First-principles data

At the HSE06 level, the (001) surface of cubic RbBH4 (F-43m) (10.4 Å film) shows an ionisation energy of 7.50 eV.
According to rev-vdW-DF2, a two-dimensional crystal of Sn2MgO3 (Cmme) (2 ML) has an ionisation energy of 4.37 eV.
At the PBE+D3(BJ) level, ilmenite-type potassium metaantimonate(11-20) (t_film = 8.2 Å) shows an ionisation energy of 6.05 eV.
In the lab, Bi2Te3 (R-3m) shows an ionisation energy of 5.3 eV (photoemission threshold). At the LDA level, a sheet of Bi2Te3 (R-3m) (2 layers) shows an ionisation energy of 5.23 eV.
According to PBEsol, a two-dimensional crystal of ThTe2I2 (C2/m) (2 ML) has an ionisation energy of 5.43 eV.
At the PBEsol level, Pb3HgSeTe3(010) (Amm2) (t_film = 12.1 Å) shows an ionisation energy of 4.77 eV.
According to PBEsol, a two-dimensional crystal of HfSe2 (hafnium diselenide) has an ionisation energy of 6.35 eV.
According to WC, zircon-type BNbO4(110) (t_film = 8.7 Å) has an ionisation energy of 7.74 eV.